Computed values

Bi3Sb3Se2Te7 (P3m1, #156), bromine replacing tellurium (BrTe) (site 7 of 7), 1 of 21 replaced by PET-MAD-S 1.6+D3(BJ) (machine-learned potential) => substitutional energy -0.89 eV
rhombohedral BiFeO3, yttrium replacing bismuth (YBi), 1 of 8 replaced by r2SCAN+rVV10 (remark: doubtful: it includes the strain energy of another functional's geometry) => substitutional energy -6.24 eV
Hf5NbIn2 (C2/m, #12), tin replacing indium (SnIn), 1 of 8 replaced by PBEsol (remark: doubtful: it relaxed to a cell whose proportions differ from the given one's by over 8%) => substitutional energy -0.23 eV
Sb2S2Se (C2/m, #12), phosphorus replacing sulfur (PS) (3-fold site), 1 of 12 replaced by rev-vdW-DF2 (remark: doubtful: it includes the strain energy of another functional's geometry) => substitutional energy 1.41 eV
Sr4Zn2AlSi5 (P-6m2, #187), mercury replacing zinc (HgZn), 1 of 6 replaced by PBEsol (remark: doubtful: the cells may differ in a second way, such as a distortion that only some of them made, so their differences needn't come from the stated change) => substitutional energy -0.01 eV
MgYCu (Pbcm, #57), indium replacing magnesium (InMg), 1 of 8 replaced by r2SCAN+SOC => substitutional energy -0.89 eV
Mg4La5Ag (P4/mmm), Cu substituting for Ag, 1 in 4 by PET-OMat-S (machine-learned potential) => substitutional energy 0.37 eV
Sn4Ge3Si5 (Pm, #6), magnesium replacing tin (MgSn) (next to 2 Si and 2 Sn), 1 of 8 replaced by mBEEF (remark: doubtful: it includes the strain energy of another functional's geometry) => substitutional energy 0.55 eV
Hf3Zr2S9Se (P3m1, #156), chlorine replacing sulfur (ClS) (site 7 of 9), 1 of 27 replaced by PBEsol (remark: doubtful: it includes the strain energy of another functional's geometry) => substitutional energy 0.02 eV
CdZn2S3 (Cm, #8), silver replacing cadmium (AgCd) (site 2 of 2), 1 of 6 replaced by r2SCAN => substitutional energy 2.15 eV
stannite-type Cu2ZnSnS4, arsenic replacing tin (AsSn), 1 of 4 replaced by r2SCAN => substitutional energy 1.70 eV
Y3Sc3RuBi2 (P31m, #157), lead replacing bismuth (PbBi), 1 of 6 replaced by r2SCAN+SOC (remark: doubtful: it includes the strain energy of another functional's geometry) => substitutional energy 0.31 eV
Sr2PdCu4Sb3 (C222, #21), arsenic replacing antimony (AsSb) (4-fold site), 1 of 9 replaced by HSE06 => substitutional energy 0.12 eV
AgAlSTe (I2_12_12_1, #24), selenium replacing tellurium (SeTe), 1 of 8 replaced by r2SCAN-L (remark: doubtful: it includes the strain energy of another functional's geometry) => substitutional energy -0.62 eV
211 MAX phase Nb2AlC, nickel replacing aluminum (NiAl), 1 of 8 replaced by r2SCAN (remark: doubtful) => substitutional energy 1.64 eV
LiSr2Fe2N3 (C2/c, #15), indium replacing iron (InFe), 1 of 8 replaced by r2SCAN => substitutional energy 2.35 eV